Calculated properties

hexagonal Pd2Te (space group P6_3/mmc, hexagonal) | AM05 | DOS near EF (about ±0.2 eV): 0.596 states/eV per atom
IrPdCuGa (space group F-43m) | r2SCAN+rVV10+SOC | DOS near EF (about ±0.2 eV): 0.348 states/eV per atom | ⟨vF⟩: 5.493 10⁵ m/s